Calculated properties

4H-SiC(0001) surface with 1 ML OH (one per outermost Si atom), ordered monolayer of the silanetriol C11H24O3Si (O-H* + R-Si(OH)3 → O-Si(OH)2R* + H2O, R = undec-10-enyl), molecules packed at 4.07 per nm², 1 to a cell by rev-vdW-DF2 (remark: on the hexagonally stacked one of this polytype's two terraces; the silanes aren't cross-linked) -> number of gauche bonds in the tails 0 per cell, mean number of bonds to the surface 1 per molecule, bond length from the molecule's Si to the surface's O 1.66 Å
w-ZnO:Cd with Cd at 8.33% of cation sites, (0001) film, -1% biaxial strain, one Zn44Cd4O48 SQS, single-domain by DFT-LDA (remark: the same calculation in r2SCAN+rVV10 missed its lab check) -> piezoelectric constant d33,f of a clamped film (along its normal) 5.03 pm/V
amorphous phase of Al3O3N, reaction Al-O + HBr → Al-Br + H-O of one molecule with one Al-O bond, attack at Al bearing 4 O and 1 N, one 1.84 Å bond chosen as representative, leaving O attached to 3 Al with its other bonds 95° and 122° from it by rev-vdW-DF2 on r2SCAN+rVV10 geometries (remark: not checked against measurements; a learned potential made the glass; other bonds change too; the search is unsure in glasses with a metal) -> energy of the molecule beside the bond before it reacts (relative to the free gas and the empty glass) 3.98 eV
wurtzite AlN (space group P63mc), Mg on Al's site next to a vacancy of N, charge +1, spin 1/2, about Cs symmetry, nucleus: Mg with 3 N at 1.99 to 2.01 Å, part of the defect, 3.33 Å from the atom with the most spin by DD-PBE0 on HSE06 geometries (remark: the isotropic part lacks core polarization) -> isotropic ²⁵Mg hyperfine coupling a -7.56 MHz, axial ²⁵Mg hyperfine coupling b (A∥ = a + 2b) -1.87 MHz
B diffusion along the Σ7 (321)[-111] symmetric tilt grain boundary in bcc Mo by RPBE (remark: the same calculation in r2SCAN missed its lab check) -> energy of the substitutional B above the most stable state of B there 1.09 eV, energy of the interstitial B above the most stable state of B there 0.00 eV
solid Fe2(C3H6Se2)(CO)6 (C3H6Se2 has SMILES [Se-]CCC[Se-]), molecular crystal, space group P21, 2 formula units per primitive cell, an ordered model of a disordered crystal by rev-vdW-DF2 (remark: this method missed its lab check on differences between like compounds; this functional's sublimation energies depend on the pseudopotentials) -> static sublimation energy (no vibrations) 106.9 kJ/mol, sublimation enthalpy at 298 K 102.3 kJ/mol, energy to separate the crystal into unrelaxed molecules 108.7 kJ/mol, energy change of a free molecule on relaxing from its shape in the crystal -1.8 kJ/mol
bixbyite indium oxide (space group Ia-3), In-site Na, charge 0, C2 symmetry, atom: the defect's Na, with 6 O as neighbours by r²SCAN -> single-atom (Einstein) wavenumber (stiffest axis, with all other atoms held) 319 cm-1, single-atom (Einstein) wavenumber (middle axis, with all other atoms held) 298 cm-1, single-atom (Einstein) wavenumber (softest axis, with all other atoms held) 244 cm-1
niobium nitride (space group P-6m2), Au diffusion via vacancies, substitutional on the Nb site, paired with V_Nb by r²SCAN -> Bader charge of Au (in the lowest state) 0.06 e, magnetic moment of Au (in the lowest state) 0 μB, relaxation volume (in the lowest state) -1.6 Å³, shortest Au-N distance (in the lowest state) 2.38 Å, shortest Au-Nb distance (in the lowest state) 2.81 Å
otherwise clean InN(11-20) surface, reaction CH3* → CH2* + H* (decomposition of an adsorbed fragment; the group's H moves to a surface N atom that is three or more bonds from its site, and its C atom bonds to a surface In atom that is two bonds from its site) at two bonded surface atoms (In-CH3 and N-H), 1.40 nm² surface cell by transition-state theory on r2SCAN+rVV10 (remark: this method missed its lab check on barriers) -> log10 of the rate constant of crossing the barrier in s⁻¹ (400 °C) 3.3, log10 of the rate constant of crossing the barrier in s⁻¹ (550 °C) 5.0, log10 of the rate constant of crossing the barrier in s⁻¹ (700 °C) 6.3
α-Al2O3 (space group R-3c), Hf on Al's site next to Mg on Al's site, in its lowest form at each charge by HSEsol (remark: not checked against measurements) -> relaxation volume (charge 0) 13.7 Å³, slope of the formation energy with tensile biaxial strain in the (001) plane (charge 0) -377 meV/%, slope of the formation energy with tensile strain under uniaxial stress along [100] (charge 0, minimum over orientations) -142 meV/%, slope of the formation energy with tensile strain under uniaxial stress along [100] (charge 0, maximum over orientations) -125 meV/%
fluorinated β-Ga2O3 (010) surface with an F coverage of 11.6 nm⁻², reaction Ga(en)* + 3 F* → Ga vacancy + GaF3(en)(g) (en = ethylenediamine) at a top Ga atom (originally bonded to 3 F and 2 O), 1.37 nm² surface cell by ωB97M-V//r2SCAN+rVV10 (remark: not checked against measurements; the surface is metastable, as it has a lower form) -> desorption energy of the etch product 6.19 eV
bilayer of GaSe-type GaInS2 (S-In-Ga-S from the bottom) on ZrS2 sliding from AbC AccA to AbC BaaB stacking, stacking order: bottom → top, anions: uppercase, in-plane lattices: strained to match by DFT-LDA (remark: not checked against measurements) -> peak interlayer shear stress (out of AbC AccA stacking) 403 MPa
otherwise clean GaSb(110) surface, reaction AsH3(g) + Cl* → AsH2* + HCl(g) (exchange with a surface group; the molecule's H atom bonds to the surface group's Cl atom, and the rest of the molecule stays on the surface) at a surface Ga atom, H adsorbed on a neighbouring Sb atom, 1.58 nm² slab cell by r2SCAN+rVV10 -> H-Cl distance at the transition state (a bond that the reaction forms) 1.31 Å, As-H distance at the transition state (a bond that the reaction breaks) 2.85 Å, Ga-Cl distance at the transition state (a bond that the reaction breaks) 2.74 Å, lower bound on the transition state's imaginary frequency 256 cm-1
Ge(110):H (1 H per top Ge), etch step (*Ge)(*GeH)2GeF + H2O(g) → (*GeH)2GeF(OH) + *GeH (H2O breaking the Ge-Ge back bond), 1.36 nm² surface cell by transition-state theory on r2SCAN+rVV10 (remark: this method missed its lab check on barriers) -> log10 of the rate of crossing the barrier in s⁻¹ (from the gas at 1 Torr, per free site, 25 °C) -14.9, log10 of the rate of crossing the barrier in s⁻¹ (from the gas at 1 Torr, per free site, 250 °C) -7.5, log10 of the rate of crossing the barrier in s⁻¹ (from the gas at 1 Torr, per free site, 600 °C) -3.4, log10 of the rate constant of crossing the barrier in s⁻¹ (from the adsorbed state, 25 °C) -10.5, log10 of the rate constant of crossing the barrier in s⁻¹ (from the adsorbed state, 250 °C) -1.3, log10 of the rate constant of crossing the barrier in s⁻¹ (from the adsorbed state, 600 °C) 3.6
HZO (space group Pc), vacant O site next to Hf-site Si, on the O sublattice with 2 Hf and 2 Zr neighbours, average bond length 2.19 Å, total magnetization 1 μB for q = +1 and 0 μB for q = 0, in a metastable structure at q = 0 by DD-r2SCAN (remark: one charge is never the lowest (negative U); such values missed their lab check) -> relaxation energy (charge +1, from the geometry of charge 0) 0.92 eV, Huang Rhys factor (charge +1, from the geometry of charge 0) 23, effective phonon energy (charge +1, along the +1/0 configuration coordinate) 32 meV, relaxation energy (charge 0, from the geometry of charge +1) 0.87 eV, Huang Rhys factor (charge 0, from the geometry of charge +1) 22, effective phonon energy (charge 0, along the +1/0 configuration coordinate) 32 meV
Sn-O hydrolysis step in acidic wet etching of SnO2 (modeled by the Sn(OH)3-OSn(OH)3 cluster) with aqueous H3O⁺, explicit solvation by 6 extra waters, 1 molar etchant, hydrolytic mechanism by PBE0-D3(BJ)/SMD//B3LYP-D4 (remark: this method missed its lab check; the metal has fewer neighbors than in many solids, so may react far more easily than its film; the metal may hold too few waters; ωB97M-V's barriers on metals are below measured ones; forms with a further bridge, which can be much lower, were left out) -> Gibbs energy barrier at 25 °C (largest rise from the reactants or any minimum reached first) 50.8 kJ/mol, log10 of the Eyring rate per bond in s⁻¹ (25 °C, 1 mol/L of etchant) 3.9